Simulation summary

Crystal & Symmetry & Method & Formation enthalpy [eV atom⁻¹] \\
\hline
Tl$_2$Np$_2$O$_7$ & C2/m, no. 12 & r2SCAN+U & -2.38 \\
Sr$_6$(Te$_2$O$_6$)(TeO$_3$)$_2$Br$_4$ & C2/m, no. 12 & DFT (r2SCAN) & -2.24 \\
CmTiO$_3$Cl & C2/m, no. 12 & DFT (r2SCAN) & -3.29 \\
KMgInP$_2$ & C2/m, no. 12 & r2SCAN+rVV10 & -0.59 \\